Simulation summary

r2SCAN with spin-orbit coupling run on NaCuSnSe2 [P4/nmm, no. 129], temperature: 300, doping: 20 finished: conductivity mass with 10²⁰ electrons per cm³ at 300 K = 0.18 mₑ, peak power factor with electrons at 300 K for 10 fs = 14.5 μW/(cm K²), peak power factor with electrons at 300 K for 10 fs along the best axis = 21.0 μW/(cm K²), conductivity mass with 10²⁰ holes per cm³ at 300 K = 0.56 mₑ, peak power factor with holes at 300 K for 10 fs = 26.1 μW/(cm K²), peak power factor with holes at 300 K for 10 fs along the best axis = 38.9 μW/(cm K²)
r²SCAN run on Ca2Pb [Fm-3m], temperature: 300, doping: 20 finished: conductivity mass with 10²⁰ electrons per cm³ at 300 K = 0.50 mₑ, complexity factor with 10²⁰ electrons per cm³ at 300 K = 2.5, peak power factor with electrons at 300 K for 10 fs along the best axis = 7.5 μW/(cm K²), conductivity mass with 10²⁰ holes per cm³ at 300 K = 1.00 mₑ, complexity factor with 10²⁰ holes per cm³ at 300 K = 4.5, peak power factor with holes at 300 K for 10 fs along the best axis = 19.2 μW/(cm K²)